Calculations on an O atom (bonded to 3 Ga; 2.71 Å from the defect) at an O vacancy with one H 2.2 Å away (charge -1; as H on metal; the missing O was bonded to 2 Ga and 1 Zn; the metals nearest to the vacant site are Ga at 1.2 Å, Zn at 1.9 Å, Ga at 2.4 Å, Ga at 2.7 Å and Zn at 3.1 Å) in amorphous Ga-Zn oxide (Ga:Zn = 2:1) with LAK on r²SCAN geometries (remark: such values missed their lab check; a learned potential made the glass; metals trap two of the electrons) yield a ¹⁷O quadrupole coupling constant (C_Q) of 6.14 MHz.
Calculations on an O atom (bonded to 1 In, 1 Ga and 2 Zn; 2.80 Å from the defect) at an O vacancy (charge +2; the missing O was bonded to 2 Ga and 1 Zn; nearest metals Ga at 1.4 Å, Zn at 2.2 Å, Ga at 2.5 Å, Zn at 2.7 Å and Zn at 2.8 Å) in amorphous In-Ga-Zn oxide (In:Ga:Zn = 2:1:3) with LAK on r²SCAN geometries (remark: such values missed their lab check; a learned potential made the glass; includes a lasting rearrangement of the glass) yield a ¹⁷O quadrupole coupling constant (C_Q) of -3.15 MHz.
Calculations on an O atom (bonded to 1 In and 2 Ga at 1.86 to 2.19 Å) in indium gallium oxide (amorphous, 1 In per 1 Ga) (defect-free, quenched sample 7) with LAK on r²SCAN geometries (remark: such values missed their lab check; a learned potential made the glass) yield a ¹⁷O quadrupole coupling constant (C_Q) of 5.94 MHz.
With HSE06 on r²SCAN geometries, we obtain for an O atom (bonded to 4 In; 2.68 Å from the defect) at an O vacancy holding two H (charge +2; as one H on metal and a hydroxyl; the missing O was bonded to 3 In and 1 Zn; nearest metals In at 2.1 Å, In at 2.2 Å, Zn at 2.7 Å, In at 2.7 Å and Zn at 2.9 Å) in In-Ga-Zn oxide (amorphous, 3:1:1 metal atomic ratio) (remark: such values missed their lab check; a learned potential made the glass) a ¹⁷O quadrupole coupling constant (C_Q) of 2.97 MHz.
Calculations on an O atom (bonded to 1 Ga and 2 Zn; to 1 Ga and 3 Zn without the defect; 3.38 Å from the defect) at interstitial H (charge +1; as a hydroxyl; nearest metals Zn at 2.5 Å, Zn at 2.5 Å, Ga at 2.7 Å, Zn at 2.9 Å and Zn at 3.3 Å) in amorphous Ga-Zn oxide (Ga:Zn = 1:5) with LAK on r²SCAN geometries (remark: such values missed their lab check; a learned potential made the glass) yield a ¹⁷O quadrupole coupling constant (C_Q) of 4.40 MHz.
Calculations on an O atom (bonded to 2 In and 2 Zn; 4.00 Å from the defect) at an O vacancy (charge 0; the missing O was bonded to 1 In and 2 Zn; nearest metals Zn at 1.7 Å, In at 1.8 Å, Zn at 2.4 Å, In at 3.5 Å and In at 3.5 Å) in indium zinc oxide (amorphous, 2 In per 1 Zn) with HSE06 on r²SCAN geometries (remark: such values missed their lab check; a learned potential made the glass; includes a lasting rearrangement of the glass) yield a ¹⁷O quadrupole coupling constant (C_Q) of -1.91 MHz.
With r²SCAN, we obtain for an O atom (bonded to 1 In and 2 Ga; 3.41 Å from the defect) at interstitial H (charge +1; as a hydroxyl; nearest metals Ga at 2.3 Å, Ga at 2.5 Å, Ga at 2.6 Å, Ga at 3.0 Å and Ga at 3.2 Å) in amorphous In-Ga oxide (In:Ga = 1:5) (remark: such values missed their lab check; a learned potential made the glass) a ¹⁷O quadrupole coupling constant (C_Q) of 4.13 MHz and an electric field gradient asymmetry parameter of 0.88.
Calculations on an O atom (bonded to 1 In, 1 Ga and 1 Zn; 2.76 Å from the defect) at an O vacancy holding two H (charge 0; as two H on metals; the missing O was bonded to 4 Zn; nearest metals Zn at 1.9 Å, Zn at 1.9 Å, Zn at 1.9 Å, Zn at 2.2 Å and Ga at 3.5 Å) in In-Ga-Zn oxide (amorphous, 5:1:6 metal atomic ratio) with HSE06 on r²SCAN geometries (remark: such values missed their lab check; a learned potential made the glass) yield a ¹⁷O quadrupole coupling constant (C_Q) of 4.28 MHz.
With LAK on r²SCAN geometries, we obtain for an O atom (bonded to 3 In and 1 Ga; 2.69 Å from the defect) at an O vacancy holding one H (charge -1; as H on metal; the missing O was bonded to 2 In and 2 Ga; nearest metals In at 1.9 Å, Ga at 2.1 Å, In at 2.2 Å, Ga at 2.3 Å and Ga at 3.4 Å) in indium gallium oxide (amorphous, 2 In per 1 Ga) (remark: such values missed their lab check; a learned potential made the glass; it may ionize in a larger cell; metals trap two of the electrons, and in HSE06 such forms are almost never as stable as charge +1; includes a lasting rearrangement of the glass) a ¹⁷O quadrupole coupling constant (C_Q) of 1.43 MHz.
With HSE06 on r²SCAN geometries, we obtain for an O atom (bonded to 1 In and 3 Zn; 3.09 Å from the defect) at an O vacancy (charge 0; the missing O was bonded to 1 In and 3 Zn; nearest metals Zn at 1.5 Å, Zn at 1.6 Å, Zn at 1.6 Å, In at 2.4 Å and Zn at 3.6 Å) in In-Ga-Zn oxide (amorphous, 1:1:4 metal atomic ratio) (remark: such values missed their lab check; a learned potential made the glass) a ¹⁷O quadrupole coupling constant (C_Q) of 1.16 MHz.
With r²SCAN, we obtain for an O atom (bonded to 2 Ga and 1 Zn; 2.55 Å from the defect) at interstitial H (charge +1; as a hydroxyl; nearest metals Ga at 2.5 Å, Ga at 2.5 Å, Ga at 2.8 Å, Zn at 3.1 Å and Zn at 3.3 Å) in gallium zinc oxide (amorphous, 5 Ga per 1 Zn) (remark: such values missed their lab check; a learned potential made the glass) a ¹⁷O quadrupole coupling constant (C_Q) of 5.56 MHz and an electric field gradient asymmetry parameter of 0.10.
Calculations on an O atom (bonded to 2 Ga and 1 Zn; 3.67 Å from the defect) at interstitial H (charge +1; as a hydroxyl; nearest metals Ga at 2.4 Å, Zn at 2.5 Å, Ga at 2.8 Å, Zn at 2.9 Å and Ga at 3.1 Å) in In-Ga-Zn oxide (amorphous, 3:2:1 metal atomic ratio) with r²SCAN (remark: such values missed their lab check; a learned potential made the glass) yield a ¹⁷O quadrupole coupling constant (C_Q) of 5.49 MHz and an electric field gradient asymmetry parameter of 0.53.
With LAK on r²SCAN geometries, we obtain for an O atom (bonded to 1 In and 3 Zn; 3.87 Å from the defect) at interstitial H (charge +1; as a hydroxyl; nearest metals Zn at 2.3 Å, Zn at 2.4 Å, Zn at 2.5 Å, Zn at 2.6 Å and In at 2.8 Å) in amorphous In-Ga-Zn oxide (In:Ga:Zn = 1:3:6) (remark: such values missed their lab check; a learned potential made the glass; includes a lasting rearrangement of the glass; the sign means little, as η is near 1) a ¹⁷O quadrupole coupling constant (C_Q) of 1.73 MHz.
Calculations on an O atom (bonded to 2 In and 1 Ga; 3.79 Å from the defect) at an O vacancy with one H 2.5 Å away (charge -1; as H on metal; the missing O was bonded to 4 In; the metals nearest to the vacant site are In at 1.9 Å, In at 2.0 Å, In at 2.5 Å, In at 2.7 Å and Ga at 3.6 Å) in low-density amorphous structure of InGaZnO4 at 5.53 grams per cubic centimetre with LAK on r²SCAN geometries (remark: such values missed their lab check; a learned potential made the glass; metals trap two of the electrons, and in HSE06 such forms are almost never as stable as charge +1; includes a lasting rearrangement of the glass) yield a ¹⁷O quadrupole coupling constant (C_Q) of 6.39 MHz.
With r²SCAN, we obtain for an O atom (neighbours Zn at 2.00 Å (which has 5 O), Zn at 2.01 Å (4 O), Zn at 2.11 Å (5 O), Zn at 2.12 Å (4 O), In at 2.24 Å (6 O); 3.9 Å from the defect) at interstitial H (charge -1; as H on metal; nearest metals Zn at 1.6 Å, Zn at 1.7 Å, Zn at 2.9 Å, Zn at 3.2 Å and Zn at 3.2 Å) in indium zinc oxide (amorphous, 1 In per 5 Zn) (remark: such values missed their lab check; a learned potential made the glass; usually not the lowest form at this charge; includes a lasting rearrangement of the glass; the sign means little, as η is near 1) a ¹⁷O quadrupole coupling constant (C_Q) of -2.27 MHz and an electric field gradient asymmetry parameter of 0.94.
With r²SCAN, we obtain for an O atom (bonded to 2 Ga; 3.53 Å from the defect) at an O vacancy holding one H (charge +1; as H on metal; the missing O was bonded to 2 In and 1 Ga; nearest metals Ga at 1.7 Å, In at 2.1 Å, In at 2.3 Å, Ga at 3.4 Å and Ga at 3.5 Å) in amorphous In-Ga oxide (In:Ga = 1:2) (remark: such values missed their lab check; a learned potential made the glass; the sign means little, as η is near 1) a ¹⁷O quadrupole coupling constant (C_Q) of -5.06 MHz and an electric field gradient asymmetry parameter of 0.95.
Calculations on an O atom (bonded to 4 In at 2.05 to 2.20 Å) in amorphous In-Zn oxide (In:Zn = 5:1) (defect-free, quenched sample 5) with LAK on r²SCAN geometries (remark: such values missed their lab check; a learned potential made the glass) yield a ¹⁷O quadrupole coupling constant (C_Q) of 2.71 MHz.
Calculations on an O atom (bonded to 4 In; 3.63 Å from the defect) at an O vacancy holding one H (charge -1; as H on metal; the missing O was bonded to 4 In; nearest metals In at 1.9 Å, In at 2.2 Å, In at 2.4 Å, In at 2.4 Å and In at 3.4 Å) in amorphous form of In2O3 with r²SCAN (remark: such values missed their lab check; a learned potential made the glass; it may ionize in a larger cell; metals trap two of the electrons, and in HSE06 such forms are almost never as stable as charge +1; includes a lasting rearrangement of the glass; the sign means little, as η is near 1) yield a ¹⁷O quadrupole coupling constant (C_Q) of 3.21 MHz and an electric field gradient asymmetry parameter of 0.98.
Calculations on an O atom (bonded to 1 Ga and 3 Zn at 1.84 to 2.09 Å) (the lower in coupling of 2 such) in gallium zinc oxide (amorphous, 1 Ga per 2 Zn) (defect-free, quenched sample 5) with LAK on r²SCAN geometries (remark: such values missed their lab check; a learned potential made the glass) yield a ¹⁷O quadrupole coupling constant (C_Q) of -2.65 MHz.
Calculations on an O atom (bonded to 2 In, 1 Ga and 1 Zn; 2.74 Å from the defect) at an O vacancy holding one H (charge +1; as H on metal; the missing O was bonded to 1 In, 1 Ga and 1 Zn; nearest metals In at 1.7 Å, Zn at 2.1 Å, Ga at 2.4 Å, In at 3.2 Å and In at 3.4 Å) in In-Ga-Zn oxide (amorphous, 2:3:1 metal atomic ratio) with r²SCAN (remark: such values missed their lab check; a learned potential made the glass; includes a lasting rearrangement of the glass) yield a ¹⁷O quadrupole coupling constant (C_Q) of -2.38 MHz and an electric field gradient asymmetry parameter of 0.45.
With HSE06 on r²SCAN geometries, we obtain for an O atom (bonded to 2 In and 2 Zn; 3.35 Å from the defect) at an O vacancy holding one H (charge -1; as H on metal; the missing O was bonded to 2 In and 2 Zn; nearest metals In at 1.7 Å, In at 2.0 Å, Zn at 2.3 Å, Zn at 2.9 Å and Ga at 3.6 Å) in In-Ga-Zn oxide (amorphous, 5:1:3 metal atomic ratio) (remark: such values missed their lab check; a learned potential made the glass; it may ionize in a larger cell; metals trap two of the electrons, and in HSE06 such forms are almost never as stable as charge +1) a ¹⁷O quadrupole coupling constant (C_Q) of -1.04 MHz.
With HSE06 on r²SCAN geometries, we obtain for an O atom (bonded to 3 Ga and 1 Zn; 3.76 Å from the defect) at interstitial H (charge -1; as a hydroxyl; nearest metals Zn at 2.2 Å, Ga at 2.2 Å, In at 2.7 Å, Zn at 2.8 Å and Ga at 3.1 Å) in In-Ga-Zn oxide (amorphous, 1:2:1 metal atomic ratio) (remark: such values missed their lab check; a learned potential made the glass; metals trap two of the electrons, and in HSE06 such forms are almost never as stable as charge +1) a ¹⁷O quadrupole coupling constant (C_Q) of 3.60 MHz.
With LAK on r²SCAN geometries, we obtain for an O atom (bonded to 1 In and 3 Zn; 3.76 Å from the defect) at interstitial H (charge -1; as a hydroxyl; nearest metals Zn at 2.3 Å, In at 2.4 Å, Zn at 2.5 Å, Zn at 2.6 Å and In at 3.1 Å) in indium zinc oxide (amorphous, 1 In per 2 Zn) (remark: such values missed their lab check; a learned potential made the glass; it may ionize in a larger cell; metals trap two of the electrons, and in HSE06 such forms are almost never as stable as charge +1; includes a lasting rearrangement of the glass) a ¹⁷O quadrupole coupling constant (C_Q) of -2.36 MHz.
Calculations on an O atom (bonded to 2 In and 2 Zn; 2.47 Å from the defect) at an O vacancy with one H 2.6 Å away (charge -1; as H on metal; the missing O was bonded to 1 In, 1 Ga and 2 Zn; the metals nearest to the vacant site are Ga at 1.6 Å, In at 1.7 Å, Zn at 2.2 Å, Zn at 2.3 Å and Zn at 3.6 Å) in In-Ga-Zn oxide (amorphous, 2:1:1 metal atomic ratio) with LAK on r²SCAN geometries (remark: such values missed their lab check; a learned potential made the glass; metals trap two of the electrons, and in HSE06 such forms are almost never as stable as charge +1) yield a ¹⁷O quadrupole coupling constant (C_Q) of 1.67 MHz.